Computed values

Q: What does PET-MAD-S 1.6 (machine-learned potential) give for BIn₃Sb₄ (P4/mmm, No. 123)?
A: The frequency of the lowest Γ-point optical mode (negative values denote imaginary frequencies) is -353.1 cm-1.

Q: What does SevenNet-0 (machine-learned potential) give for CuSi₂Sr (Cmcm, No. 63)?
A: The frequency of the lowest Γ-point optical mode (negative values denote imaginary frequencies) is 25.39 cm-1.

Task: estimate the PET-OMat-S+D3(BJ) (machine-learned potential) result for ordered Cd₀.₂₅Zn₀.₇₅Se₀.₅Te₀.₅ (Pmm2, No. 25).
Answer: frequency of the lowest Γ-point optical mode (negative values denote imaginary frequencies) 35.30 cm-1

Task: estimate the rVV10 result for CSe2 (P42/mnm) (at 1.5 GPa).
Answer: frequency of the lowest Γ-point optical mode (negative values denote imaginary frequencies) 46.33 cm-1

Q: What does rVV10 give for C5H10N2Te2 (C2/c)?
A: The frequency of the lowest Γ-point optical mode (negative values denote imaginary frequencies) is 21.27 cm-1.

Q: What does DFT-PBEsol give for NbVN2 (Pmm2)?
A: The frequency of the lowest Γ-point optical mode (negative values denote imaginary frequencies) is 263.6 cm-1.

Q: What does CHGNet 0.3.0 (machine-learned potential) give for NiIn2AlO6 (R3)?
A: The frequency of the lowest Γ-point optical mode (negative values denote imaginary frequencies) is 120.5 cm-1.

Q: What does MACE-MPA-0 (machine-learned potential) give for AgCa₂CuLa₂O₈ (Amm2, No. 38)?
A: The frequency of the lowest Γ-point optical mode (negative values denote imaginary frequencies) is -141.6 cm-1.

Q: What does rev-vdW-DF2 give for Ba2TlPCl2 (P-6m2) (-2.25% uniaxial strain along [1-100], other dimensions held)?
A: The frequency of the lowest Γ-point optical mode (negative values denote imaginary frequencies) is 26.63 cm-1.

Task: estimate the EAM (force field) result for Co₅MoTi₆ (Immm, No. 71).
Answer: frequency of the lowest Γ-point optical mode (negative values denote imaginary frequencies) 44.22 cm-1

Q: What does DFT-PBEsol give for AcFeH₆Li (P3m1, No. 156)?
A: The frequency of the lowest Γ-point optical mode (negative values denote imaginary frequencies) is 128.5 cm-1.

Q: What does DFT-PBEsol give for AgAlSe₄Si (I4̄, No. 82)?
A: The frequency of the lowest Γ-point optical mode (negative values denote imaginary frequencies) is 51.53 cm-1, the relative permittivity εr (electronic contribution, averaged over directions) is 7.586, the orientationally averaged refractive index in the long-wavelength limit is 2.754 and the birefringence (ne − no) is -0.038.

Task: estimate the PET-MAD-S 1.6 (machine-learned potential) result for Nb₂Si₄TaW₄Zr (Amm2, No. 38).
Answer: frequency of the lowest Γ-point optical mode (negative values denote imaginary frequencies) 84.13 cm-1

Q: What does MACE-MPA-0 (machine-learned potential) give for Ag₂CoNi₃ (P3m1, No. 156)?
A: The frequency of the lowest Γ-point optical mode (negative values denote imaginary frequencies) is 42.27 cm-1.

Task: estimate the hybrid DFT (HSE06) result for Co₇Mn (Im3̄m, No. 229).
Answer: frequency of the lowest Γ-point optical mode (negative values denote imaginary frequencies) 151.6 cm-1

Task: estimate the GFN1-xTB (tight binding) result for ordered AlP₀.₄As₀.₆ (I4̄m2, No. 119).
Answer: frequency of the lowest Γ-point optical mode (negative values denote imaginary frequencies) 53.68 cm-1